First-principles data

rhombohedral Ba<sub>3</sub>NiO<sub>4</sub> [R-3c, no. 167], Cr-for-Ni substitution, 1 in 4 by r²SCAN+rVV10 → substitution energy -1.3 eV
Ni2Zn3Ge [Fd-3m], Mn substituting for Ni, 1 in 8 by DFT-PBEsol → substitution energy 1.0 eV
orthorhombic Sc<sub>2</sub>ZrNi<sub>4</sub>Si<sub>4</sub> [Immm, no. 71] by DFT-PBEsol → density of states within about 0.4 eV of the Fermi level 0.515 states/eV per atom
monoclinic ordered BeSiAs<sub>1.5</sub>P<sub>0.5</sub> [Pm, no. 6] by DFT-PBEsol → volume 18 Å³ per atom
hexagonal CoSn<sub>8</sub>(10-10) surface [P-62m, no. 189], 13.9 Å film by r²SCAN+rVV10 (remark: doubtful: it includes the strain energy of another functional's geometry) → surface energy 0.4 J/m²
MnRhNiGa [F-43m], (110) surface, 4.2 Å film by r²SCAN+rVV10 → magnetic moment 1.2 μB per atom
tetragonal MnFe<sub>2</sub>Ni<sub>3</sub>(101) surface [P4/mmm, no. 123], 4.8 Å film by DFT-r2SCAN → density of states within about 0.2 eV of the Fermi level 0.651 states/eV per atom, spin polarisation near the Fermi level -51.39 %, largest spin moment on one atom 3.847 μB
triclinic ordered Sn<sub>0.5</sub>Ge<sub>0.5</sub>S<sub>0.5</sub>Se<sub>1.5</sub> [P-1, no. 2], Te-for-Se substitution (site 1 of 3), 1 in 12 by rVV10 → lattice constant a 3.743 Å, lattice constant b 6.577 Å, lattice constant c 12.82 Å, mean distance from the doped site to its 3 nearest neighbours 2.892 Å, change in volume per atom 3.166 %